| formula | space group | case | method | remark | principal ¹³C hyperfine value (smallest in size) [MHz] | principal ¹³C hyperfine value (middle in size) [MHz] | principal ¹³C hyperfine value (largest in size) [MHz] | core-polarization part of the isotropic ¹³C hyperfine coupling [MHz] |
|---|---|---|---|---|---|---|---|---|
| 4H-SiC | - | V_{Si}-Hᵢ pair, 4H polytype, charge -1, spin 1, on the hexagonal site of Si, about C3v symmetry, nucleus: C with 4 Si at 1.88 to 1.90 Å, 2.97 Å from the atom with the most spin, mean of 3 alike | DFT-HSE06 | - | 3.26 | 3.37 | 7.18 | -1.21 |
| cubic C | Fd3̄m | As_{C} defect, charge 0, spin 1/2, about C3v symmetry, nucleus: C with 4 C at 1.52 to 1.56 Å, 2.55 Å from the atom with the most spin, mean of 3 alike | DFT-HSE06 | the cell is far too small for this state | 37.0 | 37.7 | 37.7 | 1.12 |